First-principles data

optB88-vdW//rev-vdW-DF2 predicts that the reaction Co(CH2CHCH2)(CO)3(g) + SiH3CH3(g) → CoSi(s) + C2H4(g) + C2H2(g) + 3 CO(g) + 5/2 H2(g) (remark: this method missed its lab check, putting depositions too far uphill) has a reaction energy without zero-point or thermal corrections of 4.51 eV, a free energy of reaction, ΔG_r, at 200 °C and a partial pressure of 1 bar for each gas of 0.53 eV, a free energy of reaction, ΔG_r, at 300 °C and a partial pressure of 1 bar for each gas of -0.20 eV and a free energy of reaction, ΔG_r, at 400 °C and a partial pressure of 1 bar for each gas of -0.92 eV. PBEsol predicts that adsorbed O* on the (0001) facet of hexagonal Ru in P6_3/mmc, hexagonal (unreconstructed, with the A step (close-packed, with a square microfacet), on the vicinal (01-19) surface with terraces 10.5 Å wide on average, between A and B steps in turn, one O per 8.1 Å of step, with O at the step, bonded to 1 Ru of the step's edge) (remark: not checked against measurements; on a coarse k-mesh; may be a saddle) has a site energy referenced to the most favourable position at the step of 0.81 eV. optB88-vdW//rev-vdW-DF2 predicts that CH2CCH* on Rh(211) (remark: the same calculation in rev-vdW-DF2 missed its lab check) has a formation energy w.r.t. CH4(g) + H2(g) of 2.39 eV. HSE06 on r²SCAN geometries gives an O atom (bonded to 2 In and 2 Zn; 2.74 Å from the defect) at an O vacancy (charge +2; the missing O was bonded to 2 In and 2 Zn; nearest metals Zn at 2.3 Å, In at 2.4 Å, Zn at 2.5 Å, In at 2.6 Å and Zn at 3.0 Å) in non-crystalline In–Ga–Zn oxide with [In]:[Ga]:[Zn] = 5:1:6 (remark: such values missed their lab check; a learned potential made the glass; the sign means little, as η is near 1) a ¹⁷O quadrupole coupling C_Q (eQV_zz/h) of 1.96 MHz. r²SCAN+rVV10 gives tetragonal (P42/nmc) Hf0.5Zr0.5O2 with Cd on 9.38% of the cation sites and compensating vacancies on 4.69% of the O sites (stress-free, one quasi-random Zr15Hf14Cd3O61 cell) (remark: the tetragonal cell is distorted, and is tetragonal only on average; the cell is held, and may deform if free) an effective IR-active phonon frequency of 226 cm-1. RPBE predicts that hexagonal ZrB2 in P6/mmm, hexagonal (AlB2-type structure, in shear on (10-10) along [0001], other stresses relaxed) (remark: the same calculation in r2SCAN missed its lab check; the crystal gives way abruptly) has a theoretical shear strength at the first true-stress peak of 46.0 GPa. HSE06 on r²SCAN geometries gives a Zn atom (bonded to 4 O at 1.91 to 2.04 Å) in non-crystalline In–Ga–Zn oxide with [In]:[Ga]:[Zn] = 10:1:1 (defect-free, quenched sample 4) (remark: such values missed their lab check; a learned potential made the glass; the sign means little, as η is near 1) a ⁶⁷Zn NMR quadrupolar coupling parameter C_Q of -17.4 MHz. ωB97X-D3(BJ) predicts that gaseous IrBr(CO)2 (name: bromodicarbonyliridium) has an Ir–Br distance of 2.359 Å, an Ir(center)–C(ligand) distance of 1.827 Å, a smallest Br–Ir–C bond angle of 137 deg, a largest Br–Ir–C bond angle of 139 deg and a carbon–iridium–carbon angle of 84 deg. r2SCAN predicts that Ru diffusion by exchange with a vacancy in trigonal Ta2C in P-3m1, trigonal (on Ta's site, paired with a vacancy of Ta) (remark: not checked against measurements; a structure wasn't relaxed in its final electronic state) has a vacancy–solute binding energy, positive for attraction of 0.50 eV. HSE06 on r²SCAN+rVV10 geometries gives a bilayer of GaSe-type Ga2SSe (Se-Ga-Ga-S from the bottom) on H-MoTe2 in AbA CbbC stacking (sites lettered from the bottom, anions in capitals, strained to a common lattice) (remark: not checked against measurements) a calculated energy gap of 1.33 eV. r2SCAN predicts that Ru substituting for Si in 3C-SiC in F-43m, cubic (in its lowest form at each charge) (remark: not checked against measurements) has a relaxation volume of the defect with charge 0 of 5.4 Å3, a formation energy sensitivity to equibiaxial tensile strain in the (001) plane for the defect with charge 0, ∂E_form/∂ε of -103 meV/% and a strain coefficient of the formation energy for uniaxial stress along [110], tension positive, charge state q = 0 of -55 meV/%. HSE06 on r²SCAN+rVV10 geometries gives Y-doped polar orthorhombic Hf0.5Zr0.5O2 (Pca2₁) with Y on 6.25% of cation sites and charge-compensating vacancies on 1.56% of O sites ((001) film at -3% biaxial strain, one quasi-random Hf15Zr15Y2O63 cell, uniform polarization reversal through the tetragonal structure) (remark: not checked against measurements) a polarisation switching barrier of 43.8 meV per formula unit. transition-state theory on PBE0-D3(BJ) predicts that the gas-phase reaction AlMe2(nPr) → AlHMe2 + propene (remark: not checked against measurements; the saddle lies below the separated products) has a base-10 logarithm of the high-pressure limiting rate constant (in s⁻¹) at 200 °C of -0.1, a base-10 logarithm of the high-pressure limiting rate constant (in s⁻¹) at 300 °C of 2.1 and a base-10 logarithm of the high-pressure limiting rate constant (in s⁻¹) at 400 °C of 3.7. PBE0-D3(BJ)//ωB97X-D3(BJ) gives the gas-phase dissociative electron attachment e⁻ + SiEtF → SiEt⁻ + F (remark: not checked against measurements) a thermodynamic energy threshold E_thr at 0 K of 5.13 eV. ωB97M-V//r²SCAN+rVV10 gives the reaction O-Hf(NMe2)3* → O-Hf(NMe2)(NMeCH2)* + HNMe2 (hydrogen transfer between ligands; following O-H* + Hf(NMe2)4 → O-Hf(NMe2)3* + HNMe2; the grafted Hf is bonded to two O of the surface) on hydroxylated monoclinic HfO2(-111) with 2.3 terminal and 2.3 bridging OH/nm² (1.31 nm² cell) (remark: not checked against measurements) a forward reaction barrier, E_a,fwd of 1.80 eV, a reverse reaction barrier relative to the adsorbed product state of 0.73 eV and an overall activation energy, largest rise from any state to a later one, with desorption included of 2.40 eV. PBE0-D3(BJ) predicts that gaseous W(NtBu)2Et2 has a μ of 0.35 D, a highest occupied molecular orbital (HOMO) energy of -6.48 eV, a calculated E_gap (HOMO-LUMO) of 5.38 eV, a zero-point vibrational correction of 1002.2 kJ mol⁻¹, a S°(298 K) of 642 J/(mol K) and a harmonic wavenumber of the most intense infrared absorption of 1307 cm-1. transition-state theory on CCSD(T)//PBE0-D3(BJ) gives the gas-phase reaction SbH2Br → SbH + HBr (remark: not checked against measurements; the products need a change of spin) a base-10 logarithm of the high-pressure limiting rate constant (in s⁻¹) at 200 °C of -10.0, a base-10 logarithm of the high-pressure limiting rate constant (in s⁻¹) at 300 °C of -5.8 and a base-10 logarithm of the high-pressure limiting rate constant (in s⁻¹) at 400 °C of -2.9. r²SCAN molecular dynamics gives one impact of a neutral 50 eV Ar atom on rearranged form of amorphous SiO2 with F (incident along the normal, aimed at a point 0.1 Å from the middle of the widest gap between the top atoms, on a line that passes 1.84 Å from F 0.5 Å below the top and 1.56 Å from O 1.2 Å below the top, slab at 0 K, depths below the host's highest atom, negative above it) (remark: one trajectory, not a mean; a learned potential made the glass) a net potential-energy increase ΔE_p after 27.2 fs of 4.20 eV, a net potential-energy increase ΔE_p after 31.9 fs of 7.93 eV, a net potential-energy increase ΔE_p after 41.7 fs of 20.74 eV, a net potential-energy increase ΔE_p after 43.1 fs of 21.02 eV, a net potential-energy increase ΔE_p after 72.7 fs of 27.33 eV and a net potential-energy increase ΔE_p after 138.9 fs of 27.50 eV. ωB97M-V//ωB97X-D3(BJ) gives the dissociation of gaseous SeF2⁺ into SeF and F⁺ (remark: not checked against measurements) a ΔE_diss(0 K) of 11.14 eV. ωB97M-V//ωB97X-D3(BJ) predicts that gaseous Nb (name: niobium atom) (remark: not checked against measurements; an atom's spin-orbit lowering may be too small) has an IE_ad of 6.59 eV. B2GP-PLYP-D3(BJ)//ωB97X-D3(BJ) gives gaseous LuF (name: lutetium monofluoride) (remark: not checked against measurements) a vertical IE of 7.10 eV and an IE_ad of 7.08 eV. r²SCAN-D4//ωB97X-D3(BJ) predicts that the gas-phase dissociation Ti(MeCp)Br3 → TiBr3 + MeCp (remark: not checked against measurements) has a bond cleavage energy at 0 K of 3.23 eV. rev-vdW-DF2 predicts that SiHCl2 adsorbed on Si-terminated tetragonal MoSi2(112) (remark: some starts fell apart, so it may be short-lived) has a total net Bader charge summed over the adsorbate atoms of -0.19 e, an adsorption-induced work function change at a coverage of one adsorbate per 1.24 nm² of 0.30 eV and a maximum harmonic vibrational wavenumber of the adsorbate of 2145 cm-1. RPBE//rev-vdW-DF2 predicts that the H-elimination step cyclo[C(CCH2)CHCHCHCH]* → cyclo[C(CCH)CHCHCHCH]* + H* on an IrAl(110) slab with Al/Ir termination has an activation energy from the adsorbed reactant of 0.79 eV and a transition-state energy relative to the gas-phase reactant of -0.50 eV. optB88-vdW//rev-vdW-DF2 predicts that MeCp adsorbed on Sc/Si-terminated ScSi(010) (axes c < a < b) (remark: the same calculation in rev-vdW-DF2 missed its lab check) has a formation energy w.r.t. CH4(g) + H2(g) of 4.16 eV. ωB97M-V/C-PCM//B3LYP-D4 with no outer waters and a literature proton hydration energy predicts that the aqueous equilibrium [TeOF4(OH)]⁻ ⇌ [TeO2F4]²⁻ + H⁺ (remark: the same calculation in ωB97M-V/SMD missed its lab check) has an acid dissociation exponent at 25 °C of 8.4. r²SCAN+rVV10 gives anatase-phase TiO2 in which 2 Zn and 4 Ta replace Ti atoms in a cell of 12 formula units (lowest arrangement found, stress-free, space group P-1) (remark: not checked against measurements) an average distance from Zn to its bonded neighbors of 2.053 Å, a shortest bond distance involving zinc of 2.001 Å, an effective coordination number (ECN) of zinc of 5.6, a largest zinc shift from the ideal position of 0.02 Å, an average distance from Ta to its bonded neighbors of 1.971 Å and a shortest bond distance involving tantalum of 1.917 Å. r²SCAN + a Boltzmann size-effect model predicts that 211 MAX phase Ta2AlC ((10-11) top surface, current along [-12-10], single crystal with fully diffuse surfaces) (remark: not checked against measurements; its bulk resistivity comes from a calculation that missed its lab check) has a resistivity at 295 K for a film thickness of 5 nm of 17.9 μΩ·cm, a resistivity at 295 K for a film thickness of 10 nm of 14.2 μΩ·cm and a resistivity at 295 K for a film thickness of 20 nm of 12.0 μΩ·cm. ωB97M-V/SMD//B3LYP-D4 gives the GeO2 model cluster Ge(OH)3-OGe(OH)3 at the third transition state of its germanium–oxygen bond cleavage by H2SO4 in aqueous medium (3 further explicit waters, etchant at 1 mol/L, its parts already together, associative path; at this point: H transfer) a Wiberg bond index (WBI) for the Ge-O bond to the departing group of 0.42, an intrinsic atomic orbital partial charge on the central germanium atom of 1.75 e and a leaving O atom charge (IAO) of -0.80 e. r2SCAN gives an H atom (of a hydroxyl; nearest O at 1.003 and 1.64 Å; its O has In at 2.11 Å (which has 6 O), Zn at 2.17 Å (5 O), In at 2.27 Å (6 O)) at interstitial H (charge -1; as a hydroxyl; nearest metals In at 2.6 Å, In at 2.8 Å, Zn at 2.8 Å, In at 2.9 Å and Zn at 3.0 Å) in non-crystalline In–Ga–Zn oxide with [In]:[Ga]:[Zn] = 4:2:3 (remark: such values missed their lab check, which had only other elements; a learned potential made the glass; it may ionize in a larger cell; metals trap two of the electrons, and in HSE06 such forms are almost never as stable as charge +1) an electric quadrupole coupling constant C_Q of the ²H nucleus of 0.189 MHz and a quadrupolar asymmetry parameter η_Q of 0.04. scalar-relativistic PBE0 predicts that a single gas-phase pair of neutral Cr and Pb atoms (lowest electronic state found, classical scattering by the repulsive part of the potential, by centre-of-mass energy) (remark: not checked against measurements) has a diffusion cross section at 100 eV of 4.94 Å², a diffusion cross section at 300 eV of 3.03 Å², a diffusion cross section at 1000 eV of 1.64 Å² and a diffusion cross section at 3000 eV of 0.894 Å². transition-state theory with Eckart tunneling on PBE0-D3(BJ)//ωB97X-D3(BJ) predicts that the gas-phase reaction HfCp2Cl2 + Si(OH)2(OSiH3)2 → Hf(OSi(OH)(OSiH3)2)CpCl2 + CpH (second reactant: a molecular model of a geminal silanol; surface modeled: silica) (remark: not checked against measurements) has a log10 of the high-pressure-limit rate constant (cm³ molecule⁻¹ s⁻¹) at 100 °C of -22.0, a log10 of the high-pressure-limit rate constant (cm³ molecule⁻¹ s⁻¹) at 200 °C of -21.2, a log10 of the high-pressure-limit rate constant (cm³ molecule⁻¹ s⁻¹) at 300 °C of -20.6 and a log10 of the high-pressure-limit rate constant (cm³ molecule⁻¹ s⁻¹) at 400 °C of -20.1.